Calculated properties

| compound | space group | system | functional | σ_true (tension, ε = 1%) [GPa] | σ_true (tension, ε = 2.5%) [GPa] | σ_true (tension, ε = 5%) [GPa] | σ_true (tension, ε = 7.5%) [GPa] | σ_true (tension, ε = 10%) [GPa] | σ_true (tension, ε = 12.5%) [GPa] |
|---|---|---|---|---|---|---|---|---|---|
| AlN | P63mc | wurtzite structure, in tension along [2-1-13], other stresses relaxed | r²SCAN | 3.18 | 7.82 | 15.2 | 22.0 | 28.2 | 33.6 |
| Si | Fd-3m, #227 | ordered alloy with aluminum at a site fraction x = 1/16 on the silicon sublattice, cell formula Si₁₅Al, SG F-43m, charge 0, tensile axis [111], other σij = 0 | PBEsol | 1.14 | 3.01 | 6.37 | 9.87 | 13.1 | 15.9 |